First-principles data

PET-OMAD-S (machine-learned potential) gives La2Y3GaSe4 (Cm) a bulk modulus B of 71 GPa.

MACE-MPA-0 (machine-learned potential) gives TiMoN (P4/nmm) a bulk modulus B of 227 GPa.